DFT results

Calculations on Tm3AuN (Cmcm) with r2SCAN (remark: 4f moments left out) yield a maximum local moment m_max of 0.11 μB, a magnetization of 0.11 T and an abs((N_↑ − N_↓)/(N_↑ + N_↓)) at EF of 23 %.
Calculations on TlPdSb2O8 (P-1) with r2SCAN yield a maximum local moment m_max of 0.56 μB, a magnetization of 0.00 T and a ferromagnetic stabilization energy relative to the lowest competing magnetic order of -24 meV per magnetic atom.